formula	symmetry	functional	electrons per atom (filled shells, S 3p)	band centre from the Fermi level (filled shells, S 3p) [eV]
La₂YZnS₅	Cmc2₁, No. 36	DFT-r2SCAN	4.8	-4.65